First-principles data

LaPdPb (P-62m); hybrid DFT (HSE06); electronic DOS in a window of about ±0.2 eV centered on the Fermi energy 0.273 states/eV per atom
Sr3Co2O4Cl2 (I4/mmm); r²SCAN+rVV10; electronic DOS in a window of about ±0.4 eV centered on the Fermi energy 0.317 states/eV per atom; spin polarisation of the electronic states near the Fermi level -68.87 %; largest single-site spin moment (m_max) 2.235 μ_B